Computed values

Within DFT-PBEsol, La2AlNiO6 in No. 123 (on the lattice of La2TiNiO6) is found to have a mean distance to the nearest neighbour of 2.080 Å and a mean distance from the Al site to its 6 nearest neighbours of 1.935 Å.

Within DFT-PBEsol, KInP2S7 in No. 5 (-2.25% biaxial strain in the (001) plane, other dimensions held) is found to have a mean distance to the nearest neighbour of 2.195 Å, a shortest distance from K to its first shell of neighbours of 3.301 Å and a longest distance from K to its first shell of neighbours of 3.463 Å.